DFT-r2SCAN gives Cu3Au-type SnPt3 (111) (9.3 Å thick film) a workfunction of 5.2 eV. DFT-r2SCAN predicts that a (100) surface slab of Co5Cr (≈7-Å-thick layer, film plane {110} in the underlying cubic frame, outermost Co exchanged for Rh) (remark: doubtful) has a workfunction of 4.6 eV.